- zirconium silicate (#141), substitutional fluorine on the oxygen site neighboring a vacant silicon site (F_O–Va_Si), lowest-energy configuration for each charge state: r2SCAN (remark: not checked against measurements) (0/3-) level relative to the valence band maximum 1.77 eV, rate of change with pressure of E_T − E_V for the (0/-3) level 14 meV/GPa, pressure coefficient of the energy separation from the (0/-3) level up to the CBM 13 meV/GPa
- acid–base equilibrium [Sr(NH2OH)(H2O)7]²⁺ ⇌ H⁺ + [Sr(NH2OH)(OH)(H2O)6]⁺ in aqueous medium, ligand, in any protonation state: hydroxylamine: r2SCAN-D4/SMD//B3LYP-D4 with 12 explicit outer waters (remark: the same calculation in ωB97M-V/SMD missed its lab check; the method's mean absolute error on like measurements is 2.6 log units) acid dissociation exponent at 25 °C 11.9
- second transition state in the aqueous cleavage of the Si-Si bond of Si(OH)2-Si on an edge of a ten-atom cage cut from silicon and capped with H, as on a (100) face (a cluster model of silicon) by HF2⁻ with NH4⁺, 3 further explicit waters, etchant at 1 mol/L, its parts already together, associative path; at this point: Si-Si breaks: B3LYP-D4/C-PCM Si(central)–Si(leaving) bond length 3.014 Å, unsigned wavenumber of the imaginary mode 52 cm^-1
- w-aluminum nitride, substitutional calcium on the aluminum site neighboring a vacant aluminum site (Ca_Al–Va_Al), net magnetization 1 μB (q = -1), 2 μB (q = -2), metastable geometry for q = -2: DD-r2SCAN (remark: the pair isn't bound at some charges; such values missed their lab check) luminescence band width at 0 K for capture of a hole by the defect with charge -2 0.63 eV
- OsSi (Pm-3m), free-standing 1.87 nm thick (110) film, 9 atomic layers, 300 K, current along [1-10]: PBEsol on rescaled r2SCAN geometries (remark: not checked against measurements) Sharvin conductance per width G_Sh/W at a Fermi-level offset of -0.2 eV 15.3 G₀/nm, Sharvin conductance per width G_Sh/W at a Fermi-level offset of -0.1 eV 13.7 G₀/nm, Sharvin conductance per width G_Sh/W at a Fermi-level offset of +0.1 eV 10.2 G₀/nm, Sharvin conductance per width G_Sh/W at a Fermi-level offset of +0.2 eV 9.27 G₀/nm
- alpha-quartz silica (#154), substitutional germanium on the silicon site neighboring substitutional sulfur on the oxygen site (Ge_Si–S_O), charge +1, spin 1/2, about C1 symmetry, nucleus: Ge with 3 O at 1.70 to 1.72 Å and 1 S at 2.25 Å, part of the defect, 2.25 Å from the atom with the most spin: r2SCAN on HSE06 geometries (remark: the isotropic part lacks core polarization) isotropic component of the germanium-73 hyperfine tensor 9.93 MHz, b(⁷³Ge) (hyperfine tensor with A∥ = a + 2b) 0.56 MHz
- reaction cyclo[CCHCHCHCHCH]* → cyclo[CCCHCHCHCH]* + H* on Ru/Si-terminated CsCl-type RuSi(110) precovered with 12.3 Si per nm², lateral cell area: 0.97 nm²: optB88-vdW//rev-vdW-DF2 (remark: the same calculation in rev-vdW-DF2 missed its lab check on clean surfaces' barriers; the surface itself rearranges; the barrier may be too high, as the path starts above the reactants' lowest state) forward activation barrier from the adsorbed reactant 1.06 eV
- 3C-SiC (F-43m), Cu on Si's site, net spin 3 μB at charge 0 and 2 μB at charge -1: DD-r2SCAN (remark: the spin is unsure) ΔQ (0/-1) 0.85 amu^½ Å, maximum atomic displacement between charge states 0 and -1 0.07 Å